DFT results

Formula; Space group; Case; Functional; Remark; Result; experiment
beta-InSe; P63/mmc; Cu on In's site; the study of a defect (r²SCAN+rVV10, along one configuration coordinate); -; "defect luminescence FWHM at 300 K 0.31 eV; defect Huang-Rhys factor S 19.3"; -
NiCrTe2; P21/c; -; r²SCAN+rVV10; -; enthalpy of formation -0.26 eV/atom; -
Tm2MgTiO6; P21/c; -; r2SCAN meta-GGA; -; B_0 185 GPa; -
Na3CuCl4; Pmn21; -; r2SCAN meta-GGA; -; mean atomic volume 26.4 Å³/atom; -
tetragonal rutile stannic oxide; -; -; an optimally tuned hybrid with spin-orbit coupling; -; computed bandgap 3.65 eV; band gap = 3.5 eV (approximate)
copper thiocyanate; P63mc; Sb substituting for S; r²SCAN, against HSE06's band edges; -; "donor ionization energy 2.65 eV; acceptor level position above E_v 1.39 eV; trap depth of the deepest defect level, relative to the nearest band edge 1.39 eV"; -
Na8Al6Si6O25; R3; -; r2SCAN meta-GGA; -; "ρ 2.20 g cm⁻³; E_hull (compound itself excluded from the hull) 55 meV atom⁻¹; E_coh 5.72 eV/atom"; -
(001)-oriented TmMoO4 surface; P-1; -; r2SCAN meta-GGA; perhaps lowered by a distortion; surface energy 1.44 J m-2; -
(11-2)-oriented Fe6Ge5 surface; C2/m; -; r2SCAN meta-GGA; -; surface energy 1.26 J m-2; -
Sb8Te9; R-3m; -; r²SCAN+D4; -; B_0 30 GPa; -
W2NCl9; P21/c; interstitial S atom; r²SCAN+rVV10, against HSE06's band edges; -; "donor ionization energy 1.26 eV; trap depth of the deepest defect level, relative to the nearest band edge 1.22 eV"; -
NiSc24Se24S23; P1; -; r2SCAN meta-GGA; -; total magnetic moment per atom 0.00 μB/atom; -